First-principles data

- (Ca, Zr)-codoped w-GaN with Ca on 16.7% and Zr on 16.7% of cation sites, (0001) thin film under -2% biaxial strain, one quasirandom Ga$_{32}$Ca$_{8}$Zr$_{8}$N$_{48}$ supercell: LDA (remark: not checked against measurements) ε$_{11}$^S (static, ⊥ c) 11.83, static dielectric constant parallel to c at constant strain, ε$_{∥}$^S 13.53
- [TiF$_{3}$(OH)$_{2}$]2- (solvent: water), tbp, doublet: B3LYP-D4/C-PCM with 12 explicit outer waters av. Ti–F bond distance 1.986 Å, ⟨r(Ti–O$_{OH}$)⟩ 1.950 Å, number of hydrogen bonds donated to outer-sphere water molecules 1, number of HOH···solute hydrogen bonds from the outer waters 8
- AlN(10$\bar{1}$0) with one OH on each surface Al atom and one H on each surface N atom, surface O atom (bonded to Al, and to W of the adsorbate; level with the adsorbate-free surface's top heavy atom) beside intact adsorbed WF6, coverage 1.08 × 10¹⁴ cm⁻²: r2SCAN ΔSCF on r2SCAN+rVV10 geometries (remark: its lab check passed, but had no case like this; the surface is metastable, as it has a lower form; partly dissociated, with a bond stretched by over 18%; at best metastable, as a reacted form is lower; a bond of the surface opens) O 1s core ionization energy (relative to the vacuum level of the surface with no adsorbate, calibrated using one experimental peak) 536.51 eV
- amorphous In-Ga-Zn oxide (In:Ga:Zn = 2:1:2), O atom (bonded to 3 In; 3.06 Å from the defect) at interstitial H (charge -1; as a hydroxyl; nearest metals Zn at 2.6 Å, In at 2.6 Å, In at 2.9 Å, In at 2.9 Å and In at 3.0 Å): r²SCAN (remark: such values missed their lab check; a learned potential made the glass; it may ionize in a larger cell; metals trap two of the electrons, and in HSE06 such forms are almost never as stable as charge +1) C_Q(¹⁷O) 5.50 MHz, EFG asymmetry parameter η 0.18
- gaseous SnF(dmamp), name: (1-dimethylamino-2-methyl-2-propoxo)fluorotin: binary-encounter-Bethe (BEB) theory on Hartree-Fock orbitals with an ωB97M-V threshold (remark: this method missed its lab check) maximum of the total ionization cross section σ$_{ion}$(E) for electron collisions 22.6 Å²
- bare Co(0001) substrate, ordered monolayer of the thiol C18H38S (R-SH → RS* + ½ H2, R = octadecyl), packing density 5.44 molecules/nm², 2 per supercell: rev-vdW-DF2 (remark: not checked against measurements; uncertain by about 0.2 μB) change in spin moment of the ferromagnetic slab upon adsorption -0.5 μB per molecule
- α-cristobalite SiO$_{2}$(101) surface with 4.9 single silanol groups per nm², band of the Si-O stretch of OH bonded to Hf and Si (mixed with the torsion of OH bonded to Si; 2 modes per cell) at the reacting site before the step Hf-O-H* + SiH3(NiPr2) → Hf-O-SiH3* + HNiPr2 (earlier: HfCl4 binds at O-H and loses Cl as HCl, then H2O replaces the grafted group's Cl with OH, releasing HCl (three times)), 1.6 nm² supercell: PBEsol (remark: not checked against measurements; rough, from few k-points) IR intensity per cell summed over both in-plane directions 270 km/mol
- tantalum carbide (#225), vacancy-mediated Ir diffusion, substituting for C, as a complex with a vacant C site: optB86b-vdW on r2SCAN geometries (remark: not checked against measurements) solute–vacancy binding energy (positive = attractive) 0.14 eV
- clean InP(110) slab, reaction Al(CH3)3(g) → Al(CH3)2* + CH3* (dissociative adsorption; Al(CH3)2 goes to the P atom and CH3 to the In atom) at two top atoms that face each other across a trough (bare In and bare P), 1.47 nm² surface cell: r2SCAN+rVV10 ZPE correction to E$_{ads}$ (before reaction) 0.02 eV
- reaction Al(iPr-amd)Cl2* → Al(iPr-amd)Cl* + Cl* on Al-terminated NiAl(100), iPr-amd: N,N'-diisopropylacetamidinate: RPBE//rev-vdW-DF2 forward barrier E$_{a}$,fwd, referenced to the adsorbed reactant 0.33 eV, apparent activation energy relative to the gas-phase reactant 0.22 eV
- single Ti adatom at a close-packed step of Ag(100): RPBE (remark: the same calculation in r2SCAN+rVV10 missed its lab check on metal adatoms; the adatom is metastable, as it's lower once it enters or rearranges the surface) adsorption energy at the base of the step, with respect to an isolated atom (negative means binding) -2.797 eV
- zinc-blende BP (F-43m), Er on B's site, in the growth that favours it most, with chemical potentials relative to the elements of -2.96 eV for Er and -0.26 eV for B: r2SCAN with HSE06 band edges (remark: not converged with the cell's size; the guest's 4f shell is frozen; not checked against measurements) formation energy at the VBM for charge state +2 7.63 eV, formation energy at the VBM for charge state +1 7.47 eV, formation energy at the VBM for charge state 0 7.88 eV, formation energy (E$_{F}$ = E$_{g}$/2) 7.88 eV
- amorphous In-Ga-Zn-O (In:Ga:Zn = 2:3:1), In atom (bonded to 6 O; 3.98 Å from the defect) at an O vacancy (charge +2; the missing O was bonded to 2 In, 1 Ga and 1 Zn; nearest metals In at 2.0 Å, Zn at 2.0 Å, In at 2.4 Å, Ga at 2.6 Å and Ga at 3.6 Å): HSE06 on r2SCAN geometries (remark: such values missed their lab check, which had only other elements; a learned potential made the glass) ¹¹⁵In C_Q -166 MHz
- gaseous LaOBr, name: bromooxolanthanum: binary-encounter-Bethe (BEB) theory on G0W0 levels//ωB97X-D3(BJ) (remark: not checked against measurements) maximum of the total ionization cross section σ$_{ion}$(E) for electron collisions 13.0 Å², electron kinetic energy at the ionisation cross-section peak (E$_{peak}$) 66 eV
- a-InGaO (In:Ga = 1:5), O atom (neighbours Ga at 1.85 Å (which has 5 O), Ga at 1.87 Å (4 O), Ga at 1.98 Å (5 O)), no defects, quench #5, broadening = 1 eV, energy calibrated to expt. ZnO peak: r2SCAN with a full core hole (remark: such values missed their lab check; a learned potential made the glass) O K-edge XANES onset energy at σ = 0.25 Mb 532.57 eV, spectral centroid E$_{c}$ of the oxygen K-edge absorption in the range 528 to 548 eV 539.05 eV, photon energy of the 1st of 2 absorption maxima at the oxygen K edge 534.8 eV, energy position of oxygen K-edge XANES peak 2 of 2 539.4 eV
- a-GaZnO (Ga:Zn = 1:1), Zn atom (neighbours O at 1.88, 1.98 and 2.27 Å; nearest metal Zn at 2.66 Å; 2.97 Å from the defect) with the most spin in its sphere at an O vacancy holding one H (charge 0; as H on metal; the missing O was bonded to 1 Ga and 3 Zn; nearest metals Zn at 1.9 Å, Zn at 2.1 Å, Ga at 2.1 Å, Zn at 3.0 Å and Ga at 3.3 Å): LAK on r2SCAN geometries (remark: a learned potential made the glass; the structure isn't a minimum in HSE06; it may ionize in a larger cell; this form is never the stable one in HSE06) integrated s spin density within the atom's PAW sphere 0.137 electrons, atomic p spin population (PAW sphere) 0.063 electrons, l = 2 spin population in the atom's PAW augmentation sphere -0.015 electrons
- bare MgO(100), C atom (in C5H7O2; bonded to 3 H and C; one of 2 alike) of reacted acetylacetone (enol) (split into C5H7O2 (on Mg) and H (on O)), coverage 0.71 per nm²: PBEsol ΔSCF on r2SCAN+rVV10 geometries (remark: not checked against measurements; other products may be lower) ΔBE(C 1s) relative to the C bonded to 3 H and C in gaseous acacH, average of 2 such atoms -1.53 eV
- hexagonal gallium nitride, (Li$_{Ga}$–Mn$_{Ga}$) defect complex, charge 0, spin 1, about Cs symmetry, nucleus: Ga with 4 N at 1.92 to 2.03 Å, 3.19 Å from the atom with the most spin, mean of 2 alike: HSE06 (remark: the isotropic part lacks core polarization) ⁶⁹Ga isotropic hyperfine coupling 26.4 MHz, ⁶⁹Ga anisotropic hyperfine parameter b (A∥ = a + 2b) 1.88 MHz
- extra O atom at the dangling bond of a C atom bound to three Si atoms near the interface of SiO$_{2}$ on the (0001) and (000-1) faces of 4H-SiC, 1.0 Å from the SiO$_{2}$/4H-SiC(000$\bar{1}$) C-face interface (interface 2), on the 4H-SiC side: r²SCAN (remark: one site in one model; shallow levels aren't counted; a lower structure may be missing; the passivant also bonds to other atoms) stable charge state in the p-type limit (E$_{F}$ at the top of the 4H-SiC valence band) 1 e, stable charge state for E$_{F}$ at the 4H-SiC conduction band minimum -1 e
- ZrO2 (Pca21), polar orthorhombic structure, axes b < c < a, in shear on (110) along [001], other stresses relaxed: PBEsol τ$_{true}$ at shear strain γ = 1.4% 1.17 GPa, τ$_{true}$ at shear strain γ = 3.5% 2.88 GPa, τ$_{true}$ at shear strain γ = 5.2% 4.21 GPa, τ$_{true}$ at shear strain γ = 6.1% 4.82 GPa, τ$_{true}$ at shear strain γ = 7% 5.38 GPa, τ$_{true}$ at shear strain γ = 8.8% 6.07 GPa
- adsorbate-free Ru(0001), C atom (bonded to H and 2 C, and to Ru of the surface; one of 4 alike) of intact adsorbed CpH, coverage 0.99 × 10¹⁴ cm⁻²: r2SCAN on r2SCAN+rVV10 geometries ground-state Bader charge of C -0.09 e, q$_{Bader}$(C) with the core hole (hole charge included) -1.14 e, extra electrons in the adsorbate's Bader volumes with the core hole relative to the ground state (overestimate of charge transfer) 0.81, range (max − min) of C 1s shifts over like atoms in the initial-state approximation 0.26 eV
- amorphous In-Ga-Zn-O (In:Ga:Zn = 1:3:6), O atom (bonded to 2 Ga and 1 Zn; 2.73 Å from the defect) at interstitial H (charge -1; as H on metal; nearest metals Zn at 1.7 Å, Ga at 1.9 Å, Zn at 2.1 Å, Ga at 2.4 Å and Zn at 2.9 Å): LAK on r2SCAN geometries (remark: such values missed their lab check; a learned potential made the glass; usually not the lowest form at this charge) C_Q(¹⁷O) 5.15 MHz
- the reaction Mo((CH3)3CN)2(N(CH3)2)2(g) + 2 SiH3Cl(g) → MoSi2(s) + 2 (CH3)3CNH2(g) + 2 CH3NCH2(g) + H2(g) + 2 HCl(g): RPBE//rev-vdW-DF2 (remark: this method missed its lab check, putting depositions too far uphill) ΔE$_{elec}$ of reaction 0.27 eV, reaction Gibbs energy at 200 °C with all gaseous species at partial pressures of 1 bar -2.29 eV, reaction Gibbs energy at 300 °C with all gaseous species at partial pressures of 1 bar -2.81 eV, reaction Gibbs energy at 400 °C with all gaseous species at partial pressures of 1 bar -3.33 eV
- adsorbate-free Cu(111), Si atom (bonded to 4 O) of intact adsorbed Si(OEt)4, coverage 0.67 × 10¹⁴ cm⁻²: r2SCAN on r2SCAN+rVV10 geometries ground-state Bader charge of Si 3.19 e, q$_{Bader}$(Si) with the core hole (hole charge included) 3.39 e, extra electrons in the adsorbate's Bader volumes with the core hole relative to the ground state (overestimate of charge transfer) 0.33